First-principles data

At the PET-MAD-S 1.6 (machine-learned potential) level, In₂ZnSiO₄ [C2/m, no. 12] (+3% biaxial strain in the (001) plane) shows an energy difference ΔE with respect to the unstrained lattice of 21.18 meV atom⁻¹ and a mean in-plane stress (negative in compression) of 8.898 GPa. At the CHGNet 0.3.0 (machine-learned potential) level, LiAs₃O₈ [C2/m, no. 12] (+3% biaxial strain in the (001) plane, other dimensions held) shows an energy difference ΔE with respect to the unstrained lattice of 12.30 meV atom⁻¹ and a mean in-plane stress (negative in compression) of 4.901 GPa. According to DFT (PBEsol), In₄AlN₅ [Cm, no. 8] (-1.5% biaxial strain in the (001) plane, other dimensions held) has an energy difference ΔE with respect to the unstrained lattice of 7.217 meV atom⁻¹ and a mean in-plane stress (negative in compression) of -5.300 GPa. At the TM level, In₃Ga₂As₃Sb₂ [Imm2, no. 44] (+1.5% uniaxial strain along [010]) shows an energy difference ΔE with respect to the unstrained lattice of 1.309 meV atom⁻¹ and a uniaxial normal stress (compression negative) of 0.918 GPa. At the PET-OMat-S (machine-learned potential) level, LaCoGe₃ [I4mm, no. 107] (-2% biaxial strain in the (001) plane) shows an energy difference ΔE with respect to the unstrained lattice of 8.571 meV atom⁻¹ and a mean in-plane stress (negative in compression) of -3.793 GPa. At the rev-vdW-DF2 level, hafnium tungstate [P3̄m1, no. 164] (+2% biaxial strain in the (0001) plane) shows an energy difference ΔE with respect to the unstrained lattice of 4.832 meV atom⁻¹ and a mean in-plane stress (negative in compression) of 2.021 GPa. At the PET-OMAD-S (machine-learned potential) level, Pt2Mo-type VNi₂ [Immm, no. 71] (+3.6% biaxial strain in the (001) plane) shows an energy difference ΔE with respect to the unstrained lattice of 33.68 meV atom⁻¹ and a mean in-plane stress (negative in compression) of 12.78 GPa. According to DFT (PBEsol), HfTiMo₂O₁₀ [P1̄, no. 2] (+0.8% uniaxial strain along [001]) has an energy difference ΔE with respect to the unstrained lattice of 0.694 meV atom⁻¹ and a uniaxial normal stress (compression negative) of 1.788 GPa. According to SevenNet-0 (machine-learned potential), YScAu₂Cd₂ [P4/mmm, no. 123] (+3% biaxial strain in the (110) plane, other dimensions held) has an energy difference ΔE with respect to the unstrained lattice of 20.07 meV atom⁻¹ and a mean in-plane stress (negative in compression) of 4.521 GPa. At the MACE-MPA-0 (machine-learned potential) level, antiperovskite Sc₃InN [Pm3̄m, no. 221] (+1.5% uniaxial strain along [001]) shows an energy difference ΔE with respect to the unstrained lattice of 1.788 meV atom⁻¹ and a uniaxial normal stress (compression negative) of 2.119 GPa. At the MACE-MPA-0 (machine-learned potential) level, paramelaconite (Cu₄O₃) (-0.75% uniaxial strain along [100]) shows an energy difference ΔE with respect to the unstrained lattice of 0.188 meV atom⁻¹ and a uniaxial normal stress (compression negative) of -0.650 GPa. At the SevenNet-l3i5 (machine-learned potential) level, Ga₂Al₅Sb₇ [R3m, no. 160] (+2% biaxial strain in the (0001) plane, other dimensions held) shows an energy difference ΔE with respect to the unstrained lattice of 6.657 meV atom⁻¹ and a mean in-plane stress (negative in compression) of 1.713 GPa. At the DFT (PBEsol) level, tetragonal calcium titanate perovskite (+2.4% uniaxial strain along [100], other dimensions held) shows an energy difference ΔE with respect to the unstrained lattice of 5.253 meV atom⁻¹ and a uniaxial normal stress (compression negative) of 6.673 GPa. At the DFT (PBEsol) level, Cd3GeS3Te [Amm2] (-4.5% biaxial strain in the (001) plane, other dimensions held) (remark: doubtful: two programs disagree under PBEsol) shows an energy difference ΔE with respect to the unstrained lattice of 39.24 meV atom⁻¹. According to DFT (r2SCAN), Ta7Ni [Im-3m] (+2.25% biaxial strain in the (110) plane, other dimensions held) (remark: doubtful) has an energy difference ΔE with respect to the unstrained lattice of 22.16 meV atom⁻¹. According to PET-OMat-S (machine-learned potential), MnB [Cmcm] (+3% biaxial strain in the (001) plane, other dimensions held) has an energy difference ΔE with respect to the unstrained lattice of 25.30 meV atom⁻¹ and a mean in-plane stress (negative in compression) of 14.94 GPa. According to PET-OMat-S+D3(BJ) (machine-learned potential), ZrTeSe₄ [C2/m, no. 12] (+3% biaxial strain in the (100) plane, other dimensions held) has an energy difference ΔE with respect to the unstrained lattice of 16.59 meV atom⁻¹ and a mean in-plane stress (negative in compression) of 3.227 GPa. According to DFT (r2SCAN), Ba3SrTa2O9 [P63/m] (+1.6% biaxial strain in the (0001) plane) has an energy difference ΔE with respect to the unstrained lattice of 3.993 meV atom⁻¹ and a mean in-plane stress (negative in compression) of 2.527 GPa. According to DFT (r2SCAN), Bi2S3 [P31c] (+1.6% biaxial strain in the (0001) plane, other dimensions held) has an energy difference ΔE with respect to the unstrained lattice of 2.130 meV atom⁻¹ and a mean in-plane stress (negative in compression) of 0.842 GPa. At the PET-OMat-S+D3(BJ) (machine-learned potential) level, C₆HF₅O [Cc, no. 9] (-1% uniaxial strain along [100]) shows an energy difference ΔE with respect to the unstrained lattice of 0.024 meV atom⁻¹ and a uniaxial normal stress (compression negative) of -0.088 GPa. According to DFT (r2SCAN), CdHg₃Te₄ [I4̄2m, no. 121] (+1% biaxial strain in the (100) plane) has an energy difference ΔE with respect to the unstrained lattice of 0.736 meV atom⁻¹ and a mean in-plane stress (negative in compression) of 0.346 GPa. At the MACE-MPA-0 (machine-learned potential) level, Zr4NiGaN2 [P-6m2] (-1.5% biaxial strain in the (0001) plane) shows an energy difference ΔE with respect to the unstrained lattice of 5.041 meV atom⁻¹ and a mean in-plane stress (negative in compression) of -3.483 GPa. At the PET-OMat-S (machine-learned potential) level, CuFeBi [P4/nmm] (+1.6% uniaxial strain along [001]) shows an energy difference ΔE with respect to the unstrained lattice of 0.449 meV atom⁻¹ and a uniaxial normal stress (compression negative) of 0.491 GPa. At the PET-OMat-S+D3(BJ) (machine-learned potential) level, GaAlSe3 [Cmc21] (-1% uniaxial strain along [001]) shows an energy difference ΔE with respect to the unstrained lattice of 0.792 meV atom⁻¹ and a uniaxial normal stress (compression negative) of -1.090 GPa.